| formula | space group | theory | density of states within about 0.2 eV of the Fermi energy [states/eV per atom] |
|---|---|---|---|
| HfZrSe$_{2}$Te$_{2}$ | Cm | vdW-DF-cx | 0.175 |